| compound | symmetry | case | theory | remark | result |
|---|---|---|---|---|---|
| ordered In0.625Ga0.375Se0.625S0.375 | Cm, #8 | Cd(In) (site 3 of 5), 10% Cd doping | r²SCAN+D3(BJ) | doubtful: the moment doesn't fit the electron count, so bands are partly filled on this k-mesh | theoretical largest Eg near the Fermi energy 0.575 eV; theoretical HOMO-LUMO gap 0.000 eV |
| CaH4SeO6 | C2/c, #15 | S(O) (next to 2 H and 1 Se), 1 out of 12 | vdW-DF-cx | - | ΔE_sub 1.75 eV |
| TaW3Se7Te | P3m1, #156 | - | rVV10 | - | bulk elastic modulus 46 GPa |
| ScCoC2 | P4/nmm | (100) surface, 5.0 Å film | r²SCAN | - | surface formation energy 2.48 J/m2 |